Computed values

formula; symmetry; system; method; remark; electron affinity χ [eV]
CaInBr3; Cmcm; (110) surface, 8.0 Å film; optB86b-vdW; -; 3.1
Ag2TlAsS4 (010); I222, no. 23; 13.6-Å-thick slab; HISS; doubtful: the cells may differ in a second way, such as a distortion that only some of them made, so their differences needn't come from the stated change; 3.8
Ba4SbTe2Cl (100); I4/mmm, no. 139; 6.9-Å-thick slab; N12; -; 2.0
K2VBr6 (001); C2/m, no. 12; 17.8-Å-thick slab; r2SCAN+D3(BJ)-ATM; -; 5.5